First-principles data

| Formula | Space group | Theory | Result |
|---|---|---|---|
| SbGaO2S | P4mm, tetragonal | GGA-PBEsol | C13 59.16 GPa; C33 137.3 GPa; C44 2.55 GPa; Poisson's ratio ν_H in the Hill approximation 0.397 |
| Na2GaBO4 | I-4 | GGA-PBEsol | C13 85.18 GPa; C33 101.9 GPa; C44 76.86 GPa; Poisson's ratio ν_H in the Hill approximation 0.294; polycrystalline longitudinal sound velocity 6.725 km s⁻¹; polycrystalline transverse sound velocity 3.631 km s⁻¹ |